Calculated properties

Calculations on the Li(100)/BaTiF6(11-20) interface with r2SCAN+rVV10 with HSE06 band edges (remark: this method failed a lab check: a barrier's change between two metals on one substrate) yield an electron barrier height of 0.43 eV and a hole barrier height of 6.21 eV.